HSE06 run on (11-1)-oriented C₁₆H₁₄CaN₂O₄ surface [C2/c], terminated by O (out of COH₂) over H, half a plane of H, CH₂ (out of COH₂) and C₃OH, from the bulk band edges finished: ionisation energy = 6.23 eV
HSE06 run on (110)-oriented Hf₃GeO₈ surface [P-43m], terminated by 2 O over 2 Hf, from the bulk band edges finished: ionisation energy = 7.82 eV
r2SCAN run on (110)-oriented Cd₂OSe surface [I-42d], terminated by Cd over OSe, from the bulk band edges finished: ionisation energy = 5.77 eV
HSE06 run on CsNa2BO3 [Pmmn], (010) surface, ending in Na over CsBO3, from the bulk band edges finished: ionisation energy = 3.08 eV
r2SCAN run on (100)-oriented half-Heusler ErAuSn surface [F-43m], terminated by half a plane of Au over ErSn, from the bulk band edges (remark: 4f levels left out) finished: ionisation energy = 3.89 eV
r2SCAN+rVV10 run on (001)-oriented chromium difluoride dioxide surface [P2₁/c], terminated by F over O, from the bulk band edges finished: ionisation energy = 9.30 eV
r2SCAN run on (10-1)-oriented barium disilicate surface [C2/c], terminated by O (out of SiO) over Ba, half a plane of O, Si (out of SiO) and O, from the bulk band edges finished: ionisation energy = 5.81 eV
HSE06 run on (100)-oriented Sc₄SeS₅ surface [C2/m], terminated by Sc over 2 S, from the bulk band edges finished: ionisation energy = 5.88 eV